OH-terminated amorphous Al2O3 (7.2 OH nm⁻²), S atom (in CH3O3S; bonded to 3 O and C) of reacted MeSO3H (split into CH3O3S (on Al) and H (on O)), coverage 0.90 per nm² / PBEsol ΔSCF on r²SCAN+rVV10 geometries (remark: not checked against measurements; one small patch, and a learned potential made the glass; the surface is metastable, as it has a lower form; other products may be lower) / S 2p3/2 XPS chemical shift vs. gas-phase CH3SO3H (S bonded to 3 O and C) -0.95 eV
Si(100)-2×1 surface saturated with H–Si–Si–OH dimers, all oriented the same way within a row, S atom (in F4S, which has no bond to the surface; bonded to 4 F) of reacted SF6 (split into F4S (with no bond to the surface) and 2 × F (on Si)), coverage 0.85 per nm² / HSE06 ΔSCF on r²SCAN+rVV10 geometries (remark: not checked against measurements; other products may be lower; less sure, as electrons probably drifted into a level that the hole pulls down; a charge-transfer final state, so the main line may lie higher) / S 2p3/2 binding energy shift relative to S bonded to 6 F in gas-phase SF6 -6.07 eV